When monoclinic ordered In0.5Ga0.5As0.25Sb0.25P0.5 in Pm is calculated with r²SCAN, the hole mass (harmonic mean over directions) is 0.126 m_e, the highest zone-centre vibration of the computed cell is 354.1 cm⁻¹ and the energy of mixing from In2Ga2AsSb3 and In2Ga2AsP3 in the Pm structure is 10.08 meV/atom.
We ran r2SCAN+SOC on cubic H6LaNaRu in F-43m and found that its hole mass (harmonic mean over directions) is 3.402 m_e.